First-principles data

formula & system & functional & Fe–Ga interatomic distance (2 closest Ga neighbours) [Å] & 3rd shortest Fe–Ga interatomic distance [Å] & 4th shortest Fe–Ga interatomic distance [Å] & Fe–As interatomic distance (2 closest As neighbours) [Å] & 3rd shortest Fe–As interatomic distance [Å] & iron–arsenic separation for the 4th to 6th closest neighbouring arsenic atoms [Å] \\
\hline
ZB gallium arsenide & interstitial Fe, charge state +1, 3 unpaired electrons & GGA-PBEsol & 2.55 & 2.56 & 2.58 & 2.73 & 2.75 & 2.93 \\